DFT results

We ran r²SCAN on Cd3HgSe4 [Pm] and found that its calculated Eg is 0.6 eV.

When Chevrel-phase Mo3S4 (under 3 GPa) is calculated with HSE06, the calculated Eg is 0.0 eV. In experiments on Mo3S4 (Mo6PbS8 type, R-3) at ambient pressure, the band gap is 0 eV (a metal, no gap).

We ran WC on orthorhombic ScIn2Ga2N5 [Imm2, orthorhombic] and found that its calculated Eg is 0.7 eV.

When monoclinic C16H12Te2 [P21/c, monoclinic] is calculated with DD-r2SCANH, the calculated Eg is 2.5 eV.

When Cs2TaOBr5 [I4mm] (at 3 GPa) is calculated with ωB97X, the calculated Eg is 7.7 eV.

When tetragonal Mn5Te4 [I4/m, tetragonal] (ferromagnetic) is calculated with HSE06, the calculated Eg is 0.0 eV.

When L12 FePd3 [Pm-3m, cubic] (ferromagnetic (001) planes stacked antiferromagnetically) is calculated with PBEsol, the calculated Eg is 0.0 eV. Measurements on FePd3 (Pm-3m) find a band gap of 0 eV (a metal, no gap).

When tetragonal B4P3As [I-42m, tetragonal] (-1% uniaxial strain parallel to [001]) is calculated with EV93, the calculated Eg is 1.2 eV.